Calculated properties

At the DFT-r2SCAN level, Mn3Co [#123] shows a N(EF) of 0.67 per eV per atom.
At the DFT-r2SCAN level, Sc3CoAl3Ge2 [#189] shows a N(EF) of 0.29 per eV per atom.
At the DFT-r2SCAN level, Fe2Ni6Au [C2/m] shows a N(EF) of 0.75 per eV per atom.
At the DFT-r2SCAN level, MnNiRh6 [#123] shows a N(EF) of 1.20 per eV per atom.
At the DFT-r2SCAN level, ScInGa2 [P4/mmm] shows a N(EF) of 0.38 per eV per atom.
At the DFT-r2SCAN level, Ti20Al3Si9 [#6] shows a N(EF) of 0.53 per eV per atom.
According to DFT-r2SCAN, SrMgPd2Al [#119] has a N(EF) of 0.41 per eV per atom.
According to r²SCAN+rVV10, Zn2GaTe4 [#121] has a N(EF) of 0.54 per eV per atom.